Computed values

compound, theory, remark, result
La2O2Te (103)/Lu2O3 (110) interface, r²SCAN+rVV10 with HSE06 band edges, -, valence band offset E_v(La2O2Te) − E_v(Lu2O3) 2.57 eV; conduction band offset E_c(La2O2Te) − E_c(Lu2O3) -0.527 eV
RbLuO2 (0001) on a CeO2 (111) substrate, r²SCAN+rVV10, -, work of separation per unit area 0.493 J m⁻²; shortest nearest-neighbour distance across the interface 3.27 angstrom; interfacial dipole energy -3.10 eV
Pm-3m KTaO3(100) on Fm-3m CaS(100), r²SCAN+rVV10 with HSE06 band edges, -, valence band offset E_v(KTaO3) − E_v(CaS) -2.07 eV; conduction band offset E_c(KTaO3) − E_c(CaS) -2.04 eV
I-42d CuInSe2(101) on P63/m Si3N4(11-20), r²SCAN+rVV10, -, work of separation per unit area 1.72 J m⁻²; shortest nearest-neighbour distance across the interface 2.18 angstrom; interfacial dipole energy -2.45 eV
Tm2O2S (01-11)/Bi2O3 (010) interface, r²SCAN+rVV10 with HSE06 band edges, 4f levels left out, valence band offset E_v(Tm2O2S) − E_v(Bi2O3) 0.278 eV; conduction band offset E_c(Tm2O2S) − E_c(Bi2O3) 1.35 eV
CdTe (110) on a Ca2SnO4 (101) substrate, r²SCAN+rVV10, -, work of separation per unit area 0.645 J m⁻²; shortest nearest-neighbour distance across the interface 2.19 angstrom; interfacial dipole energy 1.07 eV
CuBS2 (110) on an Y2SiO5 (20-1) substrate, r²SCAN+rVV10, -, work of separation per unit area 0.720 J m⁻²; shortest nearest-neighbour distance across the interface 1.41 angstrom; interfacial dipole energy 0.842 eV
ZnSnAs2 (110)/trigonal SiO2 (01-11) interface, r²SCAN+rVV10 with HSE06 band edges, -, valence band offset E_v(ZnSnAs2) − E_v(SiO2) 3.59 eV; conduction band offset E_c(ZnSnAs2) − E_c(SiO2) -3.63 eV
TaN (10-11) (P-62m) deposited on Na2PtO2 (011), r²SCAN+rVV10 with HSE06 band edges, this method failed a lab check: a barrier's change between two metals on one substrate, E_c − E_F at the interface 0.926 eV; E_F − E_v at the interface 2.26 eV
Ba2SnO4 (001)/zinc-blende BN (100) interface, r²SCAN+rVV10 with HSE06 band edges, -, valence band offset E_v(Ba2SnO4) − E_v(BN) -2.08 eV; conduction band offset E_c(Ba2SnO4) − E_c(BN) -3.45 eV
a-Sc2Zr2O7/4H-SiC gate stack, r²SCAN with hybrid band edges, a learned potential made the glass; this method failed a lab check: barrier for electrons, electron injection barrier 0.575 eV
P-31m BaSb2O6(10-12) on Fm-3m AgCl(100), r²SCAN+rVV10 with HSE06 band edges, -, valence band offset E_v(BaSb2O6) − E_v(AgCl) -1.36 eV; conduction band offset E_c(BaSb2O6) − E_c(AgCl) 1.15 eV
Sb2Te3 (0001)/LuTaO4 (010) interface, r²SCAN+rVV10 with HSE06 band edges, -, valence band offset E_v(Sb2Te3) − E_v(LuTaO4) 3.87 eV; conduction band offset E_c(Sb2Te3) − E_c(LuTaO4) -1.62 eV
Cu (111) on a CaPtF6 (12-32) substrate, r²SCAN+rVV10, this method failed a lab check: work of separation, work of separation per unit area 0.767 J m⁻²
C2/m NbSb2(001) on R-3c Ga2O3(01-12), r²SCAN+rVV10 with HSE06 band edges, this method failed a lab check: a barrier's change between two metals on one substrate, E_c − E_F at the interface 0.292 eV; E_F − E_v at the interface 4.34 eV
"Bi2Al4O9 (010) on a tetragonal BaTiO3 (110) substrate, coincidence cell 3", r²SCAN+rVV10, -, work of separation per unit area 0.492 J m⁻²; shortest nearest-neighbour distance across the interface 2.23 angstrom; interfacial dipole energy -0.711 eV